Simulation summary

1. initially bare Ge(100), with buckled dimers (p(2×2)), then modified (added Br: 3.1 per nm²), recoil ejection of Br from the surface, kick along the outward normal to the Br atom, which has 1 Br-Ge bond to the surface and is outermost, 1.28 nm² cell at 0 K, one trajectory after a recoil of 3.893 eV: r²SCAN molecular dynamics potential energy change at 17.31 fs 0.68 eV, potential energy change at 38.36 fs 1.58 eV, potential energy change at 64.44 fs 2.32 eV, potential energy change at 97.89 fs 2.85 eV, potential energy change at 133.89 fs 2.98 eV